Computed values

Task: estimate the r2SCAN result for AgPd2Sn (F-43m) (remark: doubtful: it includes the strain energy of another functional's geometry).
Answer: formation energy -0.2 eV per atom

Q: What does LDA give for Pb3HfZr2O9 (P3m1) (remark: doubtful: it includes the strain energy of another functional's geometry)?
A: The formation energy is -3.0 eV per atom.

Q: What does PBEsol give for MnFePtPd (Pmmm, No. 47)?
A: The formation energy is -0.2 eV per atom.

Q: What does SevenNet-l3i5 (machine-learned potential) give for Bi2Sr2CaCu2O8 (I4/mmm) (remark: doubtful: it includes the strain energy of another functional's geometry)?
A: The formation energy is -1.7 eV per atom.

Task: estimate the PBEsol result for ordered Ta$_{0.5}$Nb$_{0.5}$N (Amm2, No. 38).
Answer: formation energy -1.4 eV per atom

Task: estimate the PBEsol result for MnFeNi$_6$ (Pmm2, No. 25).
Answer: formation energy -0.1 eV per atom

Q: What does SevenNet-l3i5 (machine-learned potential) give for InGa6As2Sb5 (R3m)?
A: The formation energy is -0.2 eV per atom.

Q: What does rev-vdW-DF2 give for BiGaSe2Te (R3m)?
A: The formation energy is -0.3 eV per atom.

Task: estimate the vdW-DF-cx result for Sc2InGaS6 (R3).
Answer: formation energy -1.5 eV per atom

Q: What does PET-MAD-S 1.6 (machine-learned potential) give for Cd$_3$Zn$_3$Se$_2$Te$_4$ (P3m1, No. 156)?
A: The formation energy is -0.6 eV per atom.

Q: What does PBE give for FeBi$_2$SnO$_6$ (Cm, No. 8) (remark: not the ground state)?
A: The formation energy is -1.2 eV per atom.

Task: estimate the LDA result for In4TeSeS2 (P3m1, #156).
Answer: formation energy -0.5 eV per atom

Q: What does revPBE give for ordered Sc$_{0.5}$In$_{0.5}$N (P3m1, No. 156)?
A: The formation energy is -0.9 eV per atom.

Q: What does r2SCAN give for SnPbHf2O6 (Amm2)?
A: The formation energy is -2.8 eV per atom.

Task: estimate the PBE result for CsInCl3 (P63/mmc).
Answer: formation energy -1.3 eV per atom

Task: estimate the PET-OMat-S (machine-learned potential) result for SnC$_{11}$ (P-6m2, No. 187) (remark: doubtful: it includes the strain energy of another functional's geometry).
Answer: formation energy 1.8 eV per atom

Task: estimate the LDA result for PbZnSe$_2$ (I4/mcm, No. 140) (remark: doubtful: it includes the strain energy of another functional's geometry).
Answer: formation energy -0.5 eV per atom

Q: What does MACE-MPA-0 (machine-learned potential) give for CuInSSe (I2$_1$2$_1$2$_1$, No. 24)?
A: The formation energy is -0.5 eV per atom.

Task: estimate the SevenNet-0 (machine-learned potential) result for ordered Sn$_{0.5}$Si$_{0.5}$O$_2$ (C2, No. 5).
Answer: formation energy -2.1 eV per atom

Q: What does PBE+U give for Ta2Fe2O6F (Imma)?
A: The formation energy is -2.6 eV per atom.

Q: What does PBE give for MgS$_2$ (P6$_3$/mmc, No. 194)?
A: The formation energy is -0.8 eV per atom.

Q: What does PBE+U give for MgMnPtO$_4$ (Imma, No. 74)?
A: The formation energy is -1.9 eV per atom.

Q: What does PBEsol give for MgAg$_2$SnSe$_4$ (C2/m, No. 12) (remark: doubtful: it includes the strain energy of another functional's geometry)?
A: The formation energy is -0.4 eV per atom.

Q: What does PBEsol give for HfSiGe$_2$O$_8$ (P-1, No. 2) (remark: doubtful: it includes the strain energy of another functional's geometry)?
A: The formation energy is -2.3 eV per atom.